First-principles data

amorphous SiO₂ surface with 4.1 OH groups per nm², band of the symmetric C-H stretch of CH3 bonded to O (one mode per cell) at the reacting site after the step O-H* + SiMe3(OMe) → O-SiMe2(OMe)* + CH4, 1.5 nm² cell
functional: DFT-PBEsol
remark: such values missed their lab check in r2SCAN+rVV10; one small patch, and a learned potential made the glass; the product may have lower forms
ν̃_harm: 2944 cm^-1